First-principles data

Crystal & Space group & System & Theory & DMFT refractive index n in the long-wavelength limit & observed \\
\hline
NiTcO3 & R-3 & u: 8.8, double counting: following, bands: r2scan, kelvin: 600, wavelength: 633 & r2SCAN+DMFT at 600 K with U = 8.8 eV and no U on the anions, paramagnetic, at long wavelengths & 3.21 & - \\
FeVO$_{4}$ & P-1, #2 & double counting: following, bands: pbesol, kelvin: 600, wavelength: 633 & PBEsol+DMFT at 600 K with no U on the anions, paramagnetic, at long wavelengths & 2.84 & - \\
TiVO4 & Pc & double counting: following, bands: r2scan, kelvin: 600, wavelength: 633 & r2SCAN+DMFT at 600 K with no U on the anions, paramagnetic, at long wavelengths & 2.92 & - \\
Nb$_{2}$V$_{4}$O$_{9}$ & P3c1, #158 & double counting: following, bands: r2scan, kelvin: 600, wavelength: 633 & r2SCAN+DMFT at 600 K with no U on the anions, paramagnetic, at long wavelengths & 2.49 & - \\
CaPrMgFeO$_{6}$ & P2$_{1}$, #4 & double counting: following, bands: pbesol, kelvin: 600, wavelength: 633 & PBEsol+DMFT at 600 K with no U on the anions, paramagnetic, at long wavelengths & 2.65 & - \\
Mn2PtO6 & P42/mnm & double counting: following, bands: pbesol, kelvin: 600, wavelength: 633 & PBEsol+DMFT at 600 K with no U on the anions, paramagnetic, at long wavelengths & 3.23 & - \\
CoFe$_{3}$Rh$_{8}$O$_{16}$ & P-4m2, #115 & double counting: following, bands: pbesol, kelvin: 600, wavelength: 633 & PBEsol+DMFT at 600 K with no U on the anions, paramagnetic, at long wavelengths & 2.93 & - \\
Cu$_{2}$NiMnO$_{4}$ & C2/c, #15 & double counting: following, bands: r2scan, kelvin: 600, wavelength: 633 & r2SCAN+DMFT at 600 K with no U on the anions, paramagnetic, at long wavelengths & 2.54 & - \\
rhombohedral BiFeO3 & R3c & double counting: following, bands: pbesol, kelvin: 600, wavelength: 633 & PBEsol+DMFT at 600 K with no U on the anions, paramagnetic, at long wavelengths & 2.49 & BiFeO3 (rhombohedral perovskite, R3c): refractive index 2.6 (at 445 nm, 298 K, approximate peak value, sol-gel film on Si, trace Bi2Fe4O9, spectroscopic ellipsometry) \\
La$_{2}$NiO$_{4}$ & P4$_{2}$/ncm, #138 & double counting: fixed, bands: r2scan, kelvin: 600, wavelength: 633 & r2SCAN+DMFT at 600 K with no U on the anions and a fixed double counting, paramagnetic, at long wavelengths & 2.59 & - \\
AcMoO$_{3}$ & Pnma, #62 & double counting: following, bands: r2scan, kelvin: 600, wavelength: 633 & r2SCAN+DMFT at 600 K with no U on the anions, paramagnetic, at long wavelengths & 2.68 & - \\
YTiO$_{3}$ & P-1, #2 & double counting: following, bands: r2scan, kelvin: 600, wavelength: 633 & r2SCAN+DMFT at 600 K with no U on the anions, paramagnetic, at long wavelengths & 2.35 & - \\